Simulation summary

When phosphorus incorporated on the hafnium sublattice (P_{Hf}) in m-hafnium dioxide (off-site P, q = +1, direction-averaged, carrier scattering not included) is calculated with HSE06 (partly with r2SCAN force constants) + T-matrix and Boltzmann transport (remark: the same calculation in r2SCAN missed its lab check on dopants that give free carriers; the defect's scattering is probably a little low; the host's anharmonic force constants fit less well than usual), the lattice heat conductivity for 1 × 10¹⁷ defects per cubic centimetre at 300 K is 13.0 W/m-K, the lattice thermal conductivity (LTC) with 1 × 10^18 defects/cm^3 at T = 300 K is 13.0 W/m-K, the κ_lat(300 K) at a defect concentration of 1×10¹⁹ cm⁻³ is 12.2 W/m-K, the lattice thermal conductivity at 300 K for a defect concentration of 1 × 10²⁰ cm⁻³ is 8.70 W/m-K and the phonon heat conductivity for 1 × 10²¹ defects per cubic centimeter at 300 K is 3.92 W/m-K.